Simulation summary

Q: What does HISS give for In on Hf's site near the interface of amorphous HfO2 on amorphous InGa3Zn2O8 (5.7 Å into the amorphous HfO2 from interface 1, at a site bonded to 7 O, Fermi level at the VBM of amorphous InGa3Zn2O8, against tetragonal In and hcp Hf) (remark: one site in one model; a hybrid's energy for a metal is a doubtful reference; not checked against measurements)?
A: The formation energy for a defect charge of +1 is 5.83 eV, the formation energy for a defect charge of 0 is 8.60 eV and the formation energy for a defect charge of -1 is 10.18 eV.

Q: What does optB88-vdW//rev-vdW-DF2 give for atomic H on acac-precovered Mo(321) (2.4 acac/nm²) (1.67 nm² cell, acac: acetylacetonate) (remark: the same calculation in rev-vdW-DF2 missed its lab check on clean surfaces)?
A: The H2(g)-referenced formation energy is -0.74 eV.

Q: What does hybrid DFT (HSE06) give for an As vacancy in the interfacial region between Al2O3 and the Ga-terminated GaAs(001) substrate (4.7 Å into the GaAs from interface 1, the upper cation-terminated (001) face of GaAs against Al2O3, at a site bonded to 4 Ga, Fermi level at the VBM of GaAs, against grey As) (remark: one site in one model; the defect moves or rebonds away from this site; not checked against measurements)?
A: The formation energy for a defect charge of -2 is 5.53 eV and the formation energy for a defect charge of -3 is 6.24 eV.

Q: What does r2SCAN+rVV10//rev-vdW-DF2 give for CFCCHC(CF2)O on the θ-CuAl2(101) surface terminated by Al and Cu (remark: the same calculation in rev-vdW-DF2 missed its lab check; the surface itself rearranges)?
A: The E_f (vs. H2O(g), CH4(g), HF(g), H2(g)) is 9.16 eV.